Calculated properties

F⁻-induced Si–N bond scission in SiF$_3$-NHSiH$_3$ (a cluster representing silicon nitride) in water, 4 further explicit waters, etchant at 1 mol/L, associative path; DLPNO-CCSD(T)/CBS//B3LYP-D4 plus ωB97M-V/SMD solvation (remark: this method missed its lab check); Gibbs energy of the third intermediate relative to the separated reactants (adduct, 25 °C) -48.3 kJ/mol; Gibbs energy of the fourth transition state relative to the separated reactants (Si-N breaks, 25 °C) -29.5 kJ/mol; Gibbs energy of the product complex relative to the separated reactants (25 °C) -47.1 kJ/mol
Si-O bond scission in SiF$_3$-OGa(OH)$_2$(H$_2$O) (Ga silicate cluster model) by aqueous F⁻, 3 further explicit waters, etchant at 1 mol/L, associative path; PBE0-D3(BJ)/SMD//B3LYP-D4 (remark: this method missed its lab check; includes the metal's uptake of water; the metal may hold too few waters; forms with a further bridge, which can be much lower, were left out); Gibbs energy of the third intermediate relative to the separated reactants (adduct, 25 °C) -28.9 kJ/mol; Gibbs energy of the fourth transition state relative to the separated reactants (H transfer, 25 °C) -22.2 kJ/mol; Gibbs energy of the fourth intermediate relative to the separated reactants (adduct, 25 °C) -24.3 kJ/mol; Gibbs energy of the fifth transition state relative to the separated reactants (Si-O breaks, 25 °C) -3.0 kJ/mol; Gibbs energy of the product complex relative to the separated reactants (25 °C) -20.5 kJ/mol
Si–O bond cleavage in SiF$_3$-OSiH$_3$ (a cluster model of SiO$_2$) by H$_3$PO$_4$ in aqueous solution, 6 further explicit waters, etchant at 1 mol/L, associative path; ωB97M-V/C-PCM//B3LYP-D4 (remark: this method missed its lab check); Gibbs energy of the third intermediate relative to the separated reactants (adduct, 25 °C) 36.3 kJ/mol; Gibbs energy of the fourth transition state relative to the separated reactants (Si-O breaks, 25 °C) 58.3 kJ/mol; Gibbs energy of the product complex relative to the separated reactants (25 °C) 53.5 kJ/mol
Si–O bond cleavage in Si(OSiH$_3$)$_3$-OH (a cluster model of SiO$_2$) by NH$_3$ in aqueous solution, 3 further explicit waters, etchant at 1 mol/L, associative path; ωB97M-V/SMD//B3LYP-D4 (remark: this method missed its lab check; a structure keeps a stray imaginary mode); Gibbs energy of the third intermediate relative to the separated reactants (adduct, 25 °C) 98.3 kJ/mol
reaction of the HF$_2$⁻ anion with InCl$_2$(H$_2$O)–OIn(OH)$_2$(H$_2$O) (model compound for In$_2$O$_3$) that cleaves the In–O linkage in water, 3 further explicit waters, etchant at 1 mol/L, a path on which the metal first binds the new group; ωB97M-V/C-PCM//B3LYP-D4 (remark: this method missed its lab check; includes the metal's uptake of water; the metal may hold too few waters; forms with a further bridge, which can be much lower, were left out); Gibbs energy of the third intermediate relative to the separated reactants (with the bond whole and a new group other than water on the metal, 25 °C) -83.5 kJ/mol; Gibbs energy of the fourth transition state relative to the separated reactants (In-O breaks and H transfer, 25 °C) -77.7 kJ/mol; Gibbs energy of the product complex relative to the separated reactants (25 °C) -93.9 kJ/mol
the aqueous oxidation of the Al-P bond of AlCl2(H2O)-PH2 (a cluster model of AlP) by H2O2, 3 further explicit waters, etchant at 1 mol/L, multistep oxidation; LC-ωPBE-D3(BJ)/SMD//B3LYP-D4 (remark: this method missed its lab check; includes the metal's uptake of water; the metal may hold too few waters); Gibbs energy of the third intermediate relative to the separated reactants (with the bond whole and a new group other than water on the metal, 25 °C) -54.6 kJ/mol; Gibbs energy of the fourth transition state relative to the separated reactants (P-O forms, Al-P breaks, O-O breaks and 2 H transfers, 25 °C) 43.4 kJ/mol; Gibbs energy of the product complex relative to the separated reactants (25 °C) -443.6 kJ/mol
the aqueous cleavage of the Si-N bond of SiF3-NHSiH3 (a cluster model of silicon nitride) by water, 2 further explicit waters, in pure water, associative path; ωB97M-V/C-PCM//B3LYP-D4 (remark: this method missed its lab check); Gibbs energy of the third intermediate relative to the separated reactants (adduct, 25 °C) 27.1 kJ/mol; Gibbs energy of the fourth transition state relative to the separated reactants (H transfer, 25 °C) 30.7 kJ/mol; Gibbs energy of the fourth intermediate relative to the separated reactants (adduct, 25 °C) -19.1 kJ/mol; Gibbs energy of the product complex relative to the separated reactants (25 °C) -47.4 kJ/mol
the aqueous cleavage of the In-O bond of In(OH)2(H2O)-OSi(OH)3 (a cluster model of a silicate of In) by HF2⁻, 3 further explicit waters, etchant at 1 mol/L, a path on which the metal first binds the new group; ωB97M-V/C-PCM//B3LYP-D4 (remark: this method missed its lab check; includes the metal's uptake of water; the metal may hold too few waters; forms with a further bridge, which can be much lower, were left out); Gibbs energy of the third intermediate relative to the separated reactants (with the bond whole and a new group other than water on the metal, 25 °C) -72.1 kJ/mol; Gibbs energy of the fourth transition state relative to the separated reactants (In-O breaks, 25 °C) -55.1 kJ/mol; Gibbs energy of the product complex relative to the separated reactants (25 °C) -77.1 kJ/mol
the aqueous cleavage of the Mo-O bond of MoO2(OH)-OMoO2OH (a cluster model of MoO3) by HF2⁻, 2 further explicit waters, etchant at 1 mol/L, a path on which the metal first binds the new group; PBE0-D3(BJ)/SMD//B3LYP-D4 (remark: this method missed its lab check; includes the metal's uptake of water; the metal may hold too few waters; forms with a further bridge, which can be much lower, were left out); Gibbs energy of the third intermediate relative to the separated reactants (with the bond whole and a new group other than water on the metal, 25 °C) -22.9 kJ/mol; Gibbs energy of the fourth transition state relative to the separated reactants (Mo-O breaks, 25 °C) -4.8 kJ/mol; Gibbs energy of the product complex relative to the separated reactants (25 °C) -24.6 kJ/mol